* MnFeO₂(OH) (space group #186): r2SCAN+U+rVV10 largest atomic moment 4.07 μB, magnetisation 0.00 T, lead of parallel spins over the best other order -181 meV per magnetic atom
* KNbO₂ (space group #194): G0W0 with the Bethe-Salpeter equation (from r2SCAN) (remark: estimated for the indirect exciton, with the direct one at 2.12 eV) calculated optical gap by G0W0 and the Bethe-Salpeter equation 1.81 eV
* Sr₂La₂O₅ (space group #63): r2SCAN net magnetic moment 0.0 μB/atom
* SrI₂ (strontium iodide) (space group #61), (110) surface: r2SCAN surface energy 0.2 J/m2
* Al₂RuO₆ (space group #60): r2SCAN (remark: the magnetic order is undecided) largest atomic moment 1.03 μB, magnetisation 0.00 T, size of the spin polarisation at Fermi level 0.00 %, lead of parallel spins over the best other order -3 meV per magnetic atom
* CrRhSn₂ (space group #118): r2SCAN largest atomic moment 3.71 μB, magnetisation 0.00 T, size of the spin polarisation at Fermi level 0.00 %, lead of parallel spins over the best other order -134 meV per magnetic atom
* Mn₂FeGa₇N₁₀ (space group #115): PBEsol largest atomic moment 1.51 μB, magnetisation 0.00 T, size of the spin polarisation at Fermi level 0.00 %, lead of parallel spins over the best other order -22 meV per magnetic atom
* VNiSi (space group #62), (112) surface: r2SCAN work function 4.7 eV
* LiSnPS (space group #29): r2SCAN volume 23 Å³/atom
* CoMnCr₂Te₆ (space group #162): r2SCAN shear modulus 21 GPa, Young's modulus 53 GPa
* Y₂GaP₃ (space group #62): r2SCAN+rVV10 calculated band gap 0.0 eV
* Nd₂Tb₄O₈(O₂) (space group #12): r2SCAN density 8.07 g/cm³, energy above competing phases 77 meV/atom